| formula | symmetry | theory | remark | energy of formation [eV/atom] |
|---|---|---|---|---|
| ZrScV₁₀ | C2/m, No. 12 | MS1 | doubtful: it includes the strain energy of another functional's geometry | 0.19 |
| ZrGaGe₂ | I4/mmm, No. 139 | PET-OMAD-S (machine-learned potential) | - | -0.42 |
| MgCd₄Se₂Te₃ | I-4m2, No. 119 | WC | - | -0.50 |
| TiTaNb₂ | F-43m, No. 216 | r²SCAN+SOC | - | 0.05 |
| La₃BiO₃ | C2/m, No. 12 | GAM | - | -2.43 |
| MgCaS₂ | R-3m, No. 166 | PBEsol+D3(BJ) | - | -2.00 |
| V₃S₂ | I4/mmm, No. 139 | r²SCAN+D3(BJ) | - | -0.88 |
| CsKScBiSe₄ | P2/m, No. 10 | LDA | - | -1.22 |
| Hf6VMoSi4 | C2/m | r²SCAN+rVV10 | doubtful: it includes the strain energy of another functional's geometry | -0.48 |
| HgAl2Se2 | R-3m | HSE06 | - | -0.66 |
| HfTiSi | P4/nmm, No. 129 | SCAN | doubtful: it includes the strain energy of another functional's geometry | -0.73 |
| NbAlC | P4/nmm, No. 129 | WC | doubtful: it includes the strain energy of another functional's geometry | -0.29 |
| Cd₂AlBiO₆ | R3, No. 146 | LDA | doubtful: it includes the strain energy of another functional's geometry | -1.78 |
| YNi4Sn | Cmmm | HSE06 | - | -0.37 |
| CaSe₃ | Aea2, No. 41 | RPA@r²SCAN | - | -1.04 |
| InGaAl4P2Sb4 | Cm | r²SCAN+SOC | - | -0.34 |
| In₄P₃As | P3m1, No. 156 | HSE06 | doubtful: it includes the strain energy of another functional's geometry | -0.33 |
| Ca2Al2Se5 | P-3m1 | r²SCAN+D3(BJ) | - | -1.53 |
| CdZnS₂ | P-4m2, No. 115 | r2SCAN | - | -0.87 |
| Ti₈LiPtCu₂ | C2/m, No. 12 | r2SCAN | - | -0.21 |
| Ca₂MgNBi | P4/mmm, No. 123 | MS1 | - | -0.86 |
| Bi₃SbSe₂Te₄ | R3m, No. 160 | vdW-DF-cx | doubtful: it includes the strain energy of another functional's geometry | -0.25 |
| Pb₃GeSi₆ | R3m, No. 160 | r2SCAN | - | 0.33 |
| Zn₂Ga₃AlO₈ | R-3m, No. 166 | WC | doubtful: it includes the strain energy of another functional's geometry | -2.19 |